Relaxed structures from a DFT study of the reaction N2H4 → NH2* + NH2* (dissociative adsorption) on bare Cu(100)

They can include metastable forms and reference structures, such as a clean host or a free molecule. Learned potentials proposed many of the starting structures, and made any amorphous part.

A slab (Cu64H4N2), relaxed in r2SCAN+rVV10 with the first 32 atoms held:
70
Lattice="10.07 0 0 0 10.07 0 0 0 20" pbc="T T F"
Cu 1.259 1.259 6
Cu 3.776 1.259 6
Cu 6.294 1.259 6
Cu 8.811 1.259 6
Cu 1.259 3.776 6
Cu 3.776 3.776 6
Cu 6.294 3.776 6
Cu 8.811 3.776 6
Cu 1.259 6.294 6
Cu 3.776 6.294 6
Cu 6.294 6.294 6
Cu 8.811 6.294 6
Cu 1.259 8.811 6
Cu 3.776 8.811 6
Cu 6.294 8.811 6
Cu 8.811 8.811 6
Cu 0 0 7.78
Cu 2.518 0 7.78
Cu 5.035 0 7.78
Cu 7.552 0 7.78
Cu 0 2.518 7.78
Cu 2.518 2.518 7.78
Cu 5.035 2.518 7.78
Cu 7.552 2.518 7.78
Cu 0 5.035 7.78
Cu 2.518 5.035 7.78
Cu 5.035 5.035 7.78
Cu 7.552 5.035 7.78
Cu 0 7.552 7.78
Cu 2.518 7.552 7.78
Cu 5.035 7.552 7.78
Cu 7.552 7.552 7.78
Cu 1.285 1.257 9.615
Cu 3.75 1.26 9.615
Cu 6.295 1.262 9.559
Cu 8.81 1.256 9.558
Cu 1.272 3.764 9.586
Cu 3.765 3.761 9.591
Cu 6.295 3.784 9.568
Cu 8.806 3.787 9.563
Cu 1.252 6.295 9.564
Cu 3.783 6.293 9.563
Cu 6.297 6.291 9.579
Cu 8.808 6.296 9.579
Cu 1.27 8.826 9.591
Cu 3.763 8.823 9.586
Cu 6.299 8.801 9.563
Cu 8.81 8.804 9.568
Cu 7.551 0.004 11.312
Cu 10.029 0.001 11.299
Cu 5.076 2.517 11.3
Cu 7.553 2.513 11.312
Cu 10.024 2.524 11.273
Cu 0.004 5.034 11.307
Cu 5.028 5.031 11.311
Cu 7.552 5.03 11.317
Cu 2.516 5.073 11.309
Cu 2.519 7.515 11.308
Cu 0.007 7.557 11.311
Cu 5.031 7.554 11.307
Cu 7.553 7.557 11.317
Cu 5.081 10.064 11.274
Cu 2.536 2.605 11.426
Cu 2.5 9.982 11.426
N 2.772 0.582 13.407
H 3.79 0.647 13.439
H 1.246 1.87 13.44
N 2.264 1.935 13.408
H 2.451 0.054 14.218
H 2.585 2.462 14.219

A slab (Cu64H4N2), relaxed in r2SCAN+rVV10 with the first 32 atoms held:
70
Lattice="10.07 0 0 0 10.07 0 0 0 20" pbc="T T F"
Cu 1.259 1.259 6
Cu 3.776 1.259 6
Cu 6.294 1.259 6
Cu 8.811 1.259 6
Cu 1.259 3.776 6
Cu 3.776 3.776 6
Cu 6.294 3.776 6
Cu 8.811 3.776 6
Cu 1.259 6.294 6
Cu 3.776 6.294 6
Cu 6.294 6.294 6
Cu 8.811 6.294 6
Cu 1.259 8.811 6
Cu 3.776 8.811 6
Cu 6.294 8.811 6
Cu 8.811 8.811 6
Cu 0 0 7.78
Cu 2.518 0 7.78
Cu 5.035 0 7.78
Cu 7.552 0 7.78
Cu 0 2.518 7.78
Cu 2.518 2.518 7.78
Cu 5.035 2.518 7.78
Cu 7.552 2.518 7.78
Cu 0 5.035 7.78
Cu 2.518 5.035 7.78
Cu 5.035 5.035 7.78
Cu 7.552 5.035 7.78
Cu 0 7.552 7.78
Cu 2.518 7.552 7.78
Cu 5.035 7.552 7.78
Cu 7.552 7.552 7.78
Cu 1.228 1.23 9.543
Cu 6.324 6.323 9.544
Cu 3.788 1.264 9.58
Cu 6.265 1.287 9.613
Cu 8.787 1.255 9.573
Cu 1.266 3.787 9.583
Cu 3.776 3.776 9.587
Cu 6.286 3.765 9.584
Cu 8.811 3.776 9.571
Cu 1.288 6.265 9.613
Cu 3.765 6.289 9.58
Cu 8.835 6.298 9.573
Cu 1.256 8.789 9.574
Cu 3.776 8.811 9.57
Cu 6.297 8.833 9.574
Cu 8.811 8.811 9.586
Cu 2.434 2.424 11.224
Cu 5.118 5.129 11.225
Cu 0 0 11.314
Cu 5.026 0.007 11.323
Cu 7.545 0.008 11.324
Cu 7.539 2.527 11.322
Cu 10.038 2.51 11.305
Cu 0.013 5.026 11.322
Cu 7.584 5.042 11.305
Cu 0.008 7.545 11.324
Cu 2.527 7.546 11.323
Cu 5.041 7.583 11.307
Cu 7.553 7.553 11.314
Cu 2.512 10.04 11.307
Cu 4.971 2.547 11.446
Cu 2.581 5.006 11.445
N 4.421 3.438 13.407
N 3.131 4.113 13.408
H 2.419 3.384 13.466
H 5.133 4.168 13.467
H 4.517 2.844 14.23
H 3.035 4.707 14.232

A slab (Cu64H4N2), relaxed in r2SCAN+rVV10 with the first 32 atoms held:
70
Lattice="10.07 0 0 0 10.07 0 0 0 20" pbc="T T F"
Cu 1.259 1.259 6
Cu 3.776 1.259 6
Cu 6.294 1.259 6
Cu 8.811 1.259 6
Cu 1.259 3.776 6
Cu 3.776 3.776 6
Cu 6.294 3.776 6
Cu 8.811 3.776 6
Cu 1.259 6.294 6
Cu 3.776 6.294 6
Cu 6.294 6.294 6
Cu 8.811 6.294 6
Cu 1.259 8.811 6
Cu 3.776 8.811 6
Cu 6.294 8.811 6
Cu 8.811 8.811 6
Cu 0 0 7.78
Cu 2.518 0 7.78
Cu 5.035 0 7.78
Cu 7.552 0 7.78
Cu 0 2.518 7.78
Cu 2.518 2.518 7.78
Cu 5.035 2.518 7.78
Cu 7.552 2.518 7.78
Cu 0 5.035 7.78
Cu 2.518 5.035 7.78
Cu 5.035 5.035 7.78
Cu 7.552 5.035 7.78
Cu 0 7.552 7.78
Cu 2.518 7.552 7.78
Cu 5.035 7.552 7.78
Cu 7.552 7.552 7.78
Cu 1.274 1.271 9.591
Cu 3.775 1.285 9.615
Cu 6.282 1.272 9.586
Cu 8.813 1.253 9.563
Cu 1.271 3.763 9.586
Cu 3.778 3.75 9.615
Cu 6.279 3.765 9.591
Cu 8.81 3.783 9.563
Cu 1.248 6.299 9.563
Cu 3.779 6.295 9.559
Cu 6.301 6.295 9.568
Cu 8.809 6.297 9.579
Cu 1.251 8.81 9.568
Cu 3.773 8.81 9.558
Cu 6.304 8.805 9.563
Cu 8.814 8.808 9.579
Cu 0.004 0.007 11.311
Cu 7.551 0.004 11.307
Cu 7.59 2.516 11.308
Cu 10.033 2.519 11.308
Cu 0.001 5.031 11.307
Cu 7.549 5.028 11.311
Cu 2.511 5.081 11.274
Cu 5.034 5.074 11.3
Cu 0.004 7.553 11.317
Cu 2.521 7.552 11.312
Cu 5.031 7.552 11.312
Cu 7.548 7.552 11.317
Cu 2.518 10.03 11.3
Cu 5.041 10.023 11.273
Cu 2.43 2.501 11.426
Cu 5.122 2.533 11.426
H 4.387 1.244 13.441
N 4.453 2.262 13.409
N 3.1 2.772 13.409
H 3.166 3.789 13.441
H 2.572 2.451 14.219
H 4.981 2.583 14.22

A slab (Cu64H4N2), relaxed in r2SCAN+rVV10 with the first 32 atoms held:
70
Lattice="10.07 0 0 0 10.07 0 0 0 20" pbc="T T F"
Cu 1.259 1.259 6
Cu 3.776 1.259 6
Cu 6.294 1.259 6
Cu 8.811 1.259 6
Cu 1.259 3.776 6
Cu 3.776 3.776 6
Cu 6.294 3.776 6
Cu 8.811 3.776 6
Cu 1.259 6.294 6
Cu 3.776 6.294 6
Cu 6.294 6.294 6
Cu 8.811 6.294 6
Cu 1.259 8.811 6
Cu 3.776 8.811 6
Cu 6.294 8.811 6
Cu 8.811 8.811 6
Cu 0 0 7.78
Cu 2.518 0 7.78
Cu 5.035 0 7.78
Cu 7.552 0 7.78
Cu 0 2.518 7.78
Cu 2.518 2.518 7.78
Cu 5.035 2.518 7.78
Cu 7.552 2.518 7.78
Cu 0 5.035 7.78
Cu 2.518 5.035 7.78
Cu 5.035 5.035 7.78
Cu 7.552 5.035 7.78
Cu 0 7.552 7.78
Cu 2.518 7.552 7.78
Cu 5.035 7.552 7.78
Cu 7.552 7.552 7.78
Cu 1.277 1.252 9.58
Cu 3.778 1.279 9.611
Cu 6.267 1.28 9.581
Cu 8.814 1.251 9.55
Cu 1.286 3.755 9.581
Cu 3.775 3.755 9.611
Cu 6.276 3.784 9.58
Cu 8.808 3.785 9.55
Cu 1.259 6.299 9.554
Cu 3.799 6.271 9.584
Cu 6.275 6.275 9.595
Cu 8.81 6.302 9.564
Cu 1.277 8.83 9.595
Cu 3.754 8.833 9.584
Cu 6.294 8.806 9.553
Cu 8.813 8.804 9.564
Cu 7.546 0.003 11.294
Cu 7.596 2.502 11.278
Cu 10.026 2.534 11.278
Cu 0.007 5.032 11.294
Cu 7.598 5.045 11.285
Cu 2.478 5.061 11.29
Cu 0.005 7.546 11.3
Cu 2.522 7.531 11.298
Cu 5.029 7.573 11.298
Cu 7.546 7.56 11.3
Cu 5.075 10.043 11.29
Cu 10.025 10.061 11.285
Cu 2.45 2.549 11.431
Cu 5.102 2.485 11.431
Cu 5.032 5.092 11.456
Cu 2.522 10.012 11.456
N 2.515 1.266 12.891
N 5.04 3.769 12.891
H 1.71 1.232 13.508
H 3.348 1.276 13.471
H 4.209 3.758 13.473
H 5.846 3.803 13.506

A slab (Cu64H4N2), relaxed in r2SCAN+rVV10 with the first 32 atoms held:
70
Lattice="10.07 0 0 0 10.07 0 0 0 20" pbc="T T F"
Cu 1.259 1.259 6
Cu 3.776 1.259 6
Cu 6.294 1.259 6
Cu 8.811 1.259 6
Cu 1.259 3.776 6
Cu 3.776 3.776 6
Cu 6.294 3.776 6
Cu 8.811 3.776 6
Cu 1.259 6.294 6
Cu 3.776 6.294 6
Cu 6.294 6.294 6
Cu 8.811 6.294 6
Cu 1.259 8.811 6
Cu 3.776 8.811 6
Cu 6.294 8.811 6
Cu 8.811 8.811 6
Cu 0 0 7.78
Cu 2.518 0 7.78
Cu 5.035 0 7.78
Cu 7.552 0 7.78
Cu 0 2.518 7.78
Cu 2.518 2.518 7.78
Cu 5.035 2.518 7.78
Cu 7.552 2.518 7.78
Cu 0 5.035 7.78
Cu 2.518 5.035 7.78
Cu 5.035 5.035 7.78
Cu 7.552 5.035 7.78
Cu 0 7.552 7.78
Cu 2.518 7.552 7.78
Cu 5.035 7.552 7.78
Cu 7.552 7.552 7.78
Cu 1.237 8.811 9.545
Cu 3.776 8.811 9.547
Cu 6.315 8.811 9.545
Cu 1.271 1.286 9.581
Cu 3.777 1.281 9.571
Cu 6.282 1.287 9.581
Cu 8.811 1.257 9.563
Cu 1.308 3.776 9.631
Cu 3.776 3.776 9.624
Cu 6.245 3.776 9.631
Cu 8.811 3.776 9.552
Cu 1.271 6.266 9.581
Cu 3.776 6.271 9.571
Cu 6.282 6.266 9.581
Cu 8.811 6.295 9.563
Cu 8.811 8.811 9.57
Cu 7.555 0.005 11.297
Cu 10.068 0.005 11.297
Cu 7.574 2.523 11.302
Cu 10.048 2.523 11.302
Cu 7.575 5.03 11.302
Cu 10.049 5.03 11.302
Cu 7.554 7.547 11.297
Cu 10.067 7.547 11.297
Cu 2.496 7.6 11.261
Cu 5.055 7.601 11.262
Cu 2.497 10.022 11.261
Cu 5.056 10.022 11.261
Cu 2.458 2.462 11.455
Cu 5.094 2.464 11.456
Cu 2.459 5.088 11.456
Cu 5.096 5.09 11.455
N 3.776 2.2 12.87
N 3.777 5.348 12.87
H 3.776 1.273 13.284
H 3.776 6.273 13.289
H 3.772 2.85 13.648
H 3.781 4.693 13.644

A slab (Cu64H4N2), relaxed in r2SCAN+rVV10 with the first 32 atoms held:
70
Lattice="10.07 0 0 0 10.07 0 0 0 20" pbc="T T F"
Cu 1.259 1.259 6
Cu 3.776 1.259 6
Cu 6.294 1.259 6
Cu 8.811 1.259 6
Cu 1.259 3.776 6
Cu 3.776 3.776 6
Cu 6.294 3.776 6
Cu 8.811 3.776 6
Cu 1.259 6.294 6
Cu 3.776 6.294 6
Cu 6.294 6.294 6
Cu 8.811 6.294 6
Cu 1.259 8.811 6
Cu 3.776 8.811 6
Cu 6.294 8.811 6
Cu 8.811 8.811 6
Cu 0 0 7.78
Cu 2.518 0 7.78
Cu 5.035 0 7.78
Cu 7.552 0 7.78
Cu 0 2.518 7.78
Cu 2.518 2.518 7.78
Cu 5.035 2.518 7.78
Cu 7.552 2.518 7.78
Cu 0 5.035 7.78
Cu 2.518 5.035 7.78
Cu 5.035 5.035 7.78
Cu 7.552 5.035 7.78
Cu 0 7.552 7.78
Cu 2.518 7.552 7.78
Cu 5.035 7.552 7.78
Cu 7.552 7.552 7.78
Cu 8.809 1.25 9.549
Cu 8.814 3.784 9.55
Cu 1.285 1.28 9.579
Cu 3.775 1.279 9.61
Cu 6.276 1.251 9.579
Cu 1.277 3.784 9.579
Cu 3.778 3.755 9.61
Cu 6.268 3.755 9.58
Cu 1.276 6.275 9.594
Cu 3.754 6.271 9.583
Cu 6.294 6.299 9.553
Cu 8.813 6.302 9.563
Cu 1.259 8.806 9.552
Cu 3.798 8.833 9.582
Cu 6.275 8.83 9.594
Cu 8.81 8.803 9.563
Cu 0.007 0.004 11.293
Cu 7.597 2.533 11.277
Cu 10.025 2.501 11.276
Cu 7.546 5.031 11.293
Cu 10.025 5.045 11.283
Cu 5.076 5.061 11.289
Cu 5.029 7.531 11.296
Cu 7.546 7.545 11.3
Cu 0.005 7.56 11.299
Cu 2.522 7.573 11.296
Cu 2.477 10.043 11.287
Cu 7.599 10.06 11.283
Cu 2.449 2.483 11.429
Cu 5.103 2.55 11.428
Cu 2.522 5.092 11.452
Cu 5.031 10.012 11.452
N 5.039 1.265 12.887
N 2.515 3.769 12.887
H 5.845 1.231 13.503
H 4.208 1.276 13.469
H 1.711 3.805 13.505
H 3.348 3.759 13.466
